First-principles data

## cesium zinc indium selenide (CsZnInSe3) (Cmcm, #63)
an optimally tuned hybrid with spin-orbit coupling results
calculated band gap: 2.33 eV

## scandium titanium nitride (ScTi2N3) (Immm, #71), (010) face
r2SCAN results
remark: on (010), next to N and Ti
E_a(H2* dissociation, r2SCAN): 0.81 eV
E_a(H2(g) dissociative adsorption, r2SCAN): 0.709 eV
r2SCAN dissociative adsorption energy of H2 (adjacent fragments): 0.57 eV
DFT-r2SCAN transition-state energy for bond cleavage in H2: 0.71 eV

## ordered Mg1.5Zn1.5Ga4 (Immm, #71), (100) face
r2SCAN results
surface formation energy: 0.73 J m-2

## CoPdGe2 (Pmc21)
r2SCAN results
formation enthalpy: -0.25 eV atom⁻¹

## Yb-Zn compound YbZn2 (Imma, #74), (011) face
r2SCAN results
remark: on (011), C next to Yb, H to Yb and Zn
E_a(CH4* dissociation, r2SCAN): 1.32 eV
E_a(CH4(g) dissociative adsorption, r2SCAN): 1.104 eV
DFT-r2SCAN transition-state energy for bond cleavage in CH4: 1.10 eV

## barium lanthanum rhodium oxide (Ba8La15RhO32) (R-3m, #166)
HSE06 results
total magnetic moment per atom: 0.00 μ_B/atom

## La5BiAs4 (R-3m)
r²SCAN+rVV10 results
bulk elastic modulus: 67 GPa

## Nd-Cu-Sn compound Nd2CuSn6 (Cmmm, #65)
r2SCAN results
formation enthalpy: -0.47 eV atom⁻¹

## titanium aluminum silicide (TiAl2Si) (I-4m2, #119)
r2SCAN results
remark: metallic, and in good metals electrons carry most of the heat
Debye-averaged speed of sound: 5.81 km/s
max. P-wave velocity V_P over all directions: 9.11 km/s
lowest elastic wave velocity along any direction: 4.63 km/s
longitudinal acoustic impedance of the polycrystalline aggregate: 31.3 MRayl
minimum lattice thermal conductivity at 300 K (Cahill model): 1.33 W m⁻¹ K⁻¹

## barium hafnium titanium oxide (Ba2HfTiO6) (Fm-3m, #225)
DD-r²SCANH with spin-orbit coupling results
calculated band gap: 4.58 eV
experimental value: BaHf0.5Ti0.5O3 (alloy, amorphous): optical gap 4.6 eV (film, spectroscopic ellipsometry)

## samarium palladium oxide (Sm2PdO4) (I4/mmm, #139)
HSE06 results
remark: 4f levels left out
calculated minimum vertical gap between the valence and conduction bands: 1.61 eV

## silver scandium telluride (AgScTe2) (P-421m, #113)
r²SCAN+rVV10 results
formation enthalpy: -0.91 eV atom⁻¹

## β-tin germanium, (101) face
r2SCAN results
WF: 4.76 eV
experimental value: Ge (diamond, Fd-3m): work function 5 eV

## Ge3O5(O2) (P1, #1), NSP calculation
r2SCAN results
formation enthalpy: -1.43 eV atom⁻¹

## Bi16Ti15SiO56 (P-1, #2)
r2SCAN results
total magnetic moment per atom: 0.00 μ_B/atom

## double perovskite Ca2AlNbO6
r2SCAN results
D_calc: 4.44 g/cm³
E_hull (compound itself excluded from the hull): -26 meV atom⁻¹
cohesion energy: 6.41 eV atom⁻¹

## hafnium molybdenum carbide (Hf2Mo2C3) (C2/m, #12), (31-1) face
r2SCAN results
surface formation energy: 1.96 J m-2

## Er-Sc-Pd-Sn compound Er5Sc2Pd2Sn2 (Imm2, #44), NSP calculation
r2SCAN results
V/N: 25.3 A^3/atom

## YRh3 (P63/mmc)
r2SCAN results
shear modulus: 69 GPa
modulus of elasticity in tension: 185 GPa

## La-In compound LaIn4 (Imma, #74), (103) face
r2SCAN results
WF: 3.86 eV

## PdGeSb (Pbca, #61), (001) face
r2SCAN results
remark: on (001), S next to Ge, H to Pd
E_a(H2S(g) dissociative adsorption, r2SCAN): 0.16 eV
E_a(H2S* dissociation, r2SCAN): 0.54 eV
DFT-r2SCAN transition-state energy for bond cleavage in H2S: 0.156 eV

## AlSiCN (Pmc21, #26), (120) face
r2SCAN results
surface formation energy: 2.48 J m-2

## Co-Pt compound Co24Pt5 (I-43m, #217)
r2SCAN results
D_calc: 11.76 g/cm³
E_hull (compound itself excluded from the hull): 43 meV atom⁻¹
cohesion energy: 4.93 eV atom⁻¹
density of states at the Fermi energy: 0.87 per eV per atom

## barium copper selenide (BaCu3Se3) (Pm-3n, #223)
r²SCAN+rVV10 results
D_calc: 6.12 g/cm³
E_hull (compound itself excluded from the hull): 22 meV atom⁻¹
cohesion energy: 4.05 eV atom⁻¹
density of states at the Fermi energy: 0.24 per eV per atom

## AuCd8Zn7Sn16Sb32 (P-4, #81)
r²SCAN+rVV10 results
D_calc: 5.83 g/cm³
E_hull (compound itself excluded from the hull): 16 meV atom⁻¹
cohesion energy: 2.73 eV atom⁻¹
density of states at the Fermi energy: 0.15 per eV per atom

## chalcopyrite-type zinc silicon phosphide
HSE06 results
N_v*K* for holes (HSE06): 1.1
HSE06 hole effective mass along the lightest direction: 0.42 mₑ
HSE06 hole effective mass along the heaviest direction: 0.50 mₑ
smallest HSE06 direct gap between the top two valence bands near the band edge: 0.07 eV
assured hole Fermi surface complexity factor (HSE06): 1.1
assured m*_DOS,h (HSE06): 0.50 mₑ

## potassium copper hafnium selenide (KCuHf2Se5) (Cmcm, #63)
r2SCAN results
total magnetic moment per atom: 0.00 μ_B/atom

## Hg-Tl compound HgTl6 (R-3, #148)
r²SCAN+rVV10 results
bulk elastic modulus: 37 GPa

## ordered In0.5Ga0.5Bi (I-42d, #122)
r²SCAN+rVV10 results
lowest Drude plasma frequency in any crystal direction: 0.59 eV
intraband plasma frequency maximised over crystal directions: 0.60 eV
Drude plasma frequency for E ∥ a: 0.59 eV
plasma frequency along the b axis: 0.59 eV
plasma frequency for light polarized along c: 0.60 eV
rms group velocity of electrons at the Fermi energy: 3.75 10⁵ m/s

## scandium titanium oxide (Sc2Ti2O7) (Fd-3m, #227)
HSE06 results
V/N: 10.6 A^3/atom

## Pd6Ag3Ge (P21/m), (113) surface
r2SCAN results
surface formation energy: 1.25 J m-2

## Sc3As2Te (I4/mmm, #139)
r2SCAN results
formation enthalpy: -1.49 eV atom⁻¹